{"formula": "IrAl₈", "sg": "I4/mmm, No. 139", "xc": "SCAN", "calculated energy gap [eV]": 0.00}
{"formula": "Ca₅MgTe₅S", "sg": "Cm, No. 8", "case": "under biaxial strain of +1.5% in the (100) plane", "xc": "DFT (PBEsol)", "hole effective mass (harmonic mean over directions) [m_e]": 0.350, "E_strained − E_unstrained [meV/atom]": 2.840, "avg. in-plane stress (+ = tension) [GPa]": 1.092}
{"formula": "Sb₂Se₂Te", "sg": "R3̄m, No. 166", "case": "+2% [112̄0] uniaxial strain, lateral dimensions fixed", "xc": "HSE06+D3", "calculated energy gap [eV]": 0.80}
{"formula": "MgZnPt₆", "sg": "Fm3̄m, No. 225", "xc": "DFT (r2SCAN)", "near-Fermi-level density of states (DOS, window half-width ≈ 0.2 eV) [states/eV per atom]": 0.869}
{"formula": "RuCo₄NiTi₂", "sg": "R3̄m, No. 166", "xc": "DFT (PBEsol)", "near-Fermi-level density of states (DOS, window half-width ≈ 0.2 eV) [states/eV per atom]": 1.013, "spin polarization ratio near the Fermi energy [%]": -30.29, "largest single-site spin moment (m_max) [Bohr magnetons]": 1.380}
{"formula": "C₁₈H₁₄N₂S₄", "sg": "P2₁/c, No. 14", "xc": "r2SCAN+D3(BJ)", "hole effective mass (harmonic mean over directions) [m_e]": 4.553}
{"formula": "antiferroelectric PbZrO₃", "xc": "hybrid DFT (HSE06)", "longest center-to-vertex distance in the Zr coordination polyhedron [angstrom]": 2.218}
{"formula": "Ti₁₀B₅CSi₄", "sg": "Pm, No. 6", "case": "under uniaxial strain of +0.5% in the [100] direction", "xc": "r2SCAN+D3(BJ)", "near-Fermi-level density of states (DOS, window half-width ≈ 0.4 eV) [states/eV per atom]": 0.434, "E_strained − E_unstrained [meV/atom]": 0.117, "axial stress under uniaxial loading (tensile positive) [GPa]": 0.853}
{"formula": "TaPd", "sg": "P4/nmm", "xc": "DFT (r2SCAN)", "formation energy per atom [eV per atom]": -0.37}
{"formula": "Nb₄LiAlC₂", "sg": "P6̄m2, No. 187", "case": "same cell size and shape as Nb₄ZnAlC₂", "xc": "PBEsol+DMFT", "calculated energy gap [eV]": 0.00}
{"formula": "Sr₂SeI₂", "sg": "R3̄m, No. 166", "xc": "HSE06+D3", "average volume per atom [Å^3/atom]": 39.4}
{"formula": "ScRuIn₅", "sg": "P4/mmm, No. 123", "xc": "rMS-RPBEl", "average volume per atom [Å^3/atom]": 22.1}
{"formula": "ScVSb", "sg": "I4/mmm", "xc": "PET-MAD-S 1.6 (machine-learned potential)", "minimum optical phonon frequency ω_min at the Γ point (imaginary modes negative) [cm⁻¹]": 36.76}
{"formula": "Nb3WMo4", "sg": "P4/mmm", "xc": "DFT (r2SCAN)", "near-Fermi-level density of states (DOS, window half-width ≈ 0.2 eV) [states/eV per atom]": 0.504, "G_VRH [GPa]": 93.54, "VRH Young's modulus [GPa]": 248.5, "stiffness matrix element C11 [GPa]": 426.8, "stiffness matrix element C12 [GPa]": 148.4, "stiffness matrix element C13 [GPa]": 148.6}
{"formula": "PtBi2", "sg": "C2/m", "xc": "DFT (PBEsol)", "bulk modulus [GPa]": 69}
{"formula": "SrGeF", "sg": "R3̄m, No. 166", "xc": "DFT (PBEsol)", "remark": "without LO-TO splitting", "highest optical phonon frequency at Γ [cm⁻¹]": 273}
{"formula": "MgCo₂BiO₆", "sg": "R3, No. 146", "case": "under biaxial strain of -1% in the (0001) plane", "xc": "DFT (r2SCAN)", "average volume per atom [Å^3/atom]": 10.0}
{"formula": "Ru₂Al₃", "sg": "I4/mmm, No. 139", "case": "+1.5% [100] uniaxial strain, lateral dimensions fixed", "xc": "rSCAN", "remark": "doubtful: the average over energy may be far from the value at the Fermi level itself, and can even change the other way", "near-Fermi-level density of states (DOS, window half-width ≈ 0.2 eV) [states/eV per atom]": 0.232}
{"formula": "CsAg₂TlSe₂", "sg": "P3̄m1, No. 164", "xc": "DFT (PBEsol)", "formation energy per atom [eV per atom]": -0.45}
{"formula": "Tl2PbF2I4", "sg": "I4/mmm", "xc": "DFT-LDA", "remark": "doubtful: it includes the strain energy of another functional's geometry", "formation energy per atom [eV per atom]": -1.13}
{"formula": "Cd₃HgTe₄", "sg": "Fmm2, No. 42", "case": "under uniaxial strain of -0.75% in the [110] direction", "expt.": "Cd0.75Hg0.25Te (alloy, F-43m): optical gap = 1.03 eV (film, electrodeposited, annealed at 300 C, optical absorption)", "xc": "evGW0@r2SCAN", "calculated minimum direct band gap [eV]": 1.079}
{"formula": "MgTa₂Pt₄Zn", "sg": "R3̄m, No. 166", "case": "same cell size and shape as MgHf₂Pt₄Zn", "xc": "hybrid DFT (HSE06)", "remark": "doubtful: a control may not isolate what it is meant to, or may not be quite as described", "near-Fermi-level density of states (DOS, window half-width ≈ 0.2 eV) [states/eV per atom]": 0.432}
{"formula": "Hf3Zr3VBi2", "sg": "P-62m", "xc": "r2SCAN+SOC", "formation energy per atom [eV per atom]": -0.24}
{"formula": "Cu2O", "sg": "Imma", "case": "+1% biaxial strain in the (010) plane", "xc": "DFT (r2SCAN)", "longest center-to-vertex distance in the O coordination polyhedron [angstrom]": 1.864, "strain perpendicular to the (010) plane [%]": -0.266}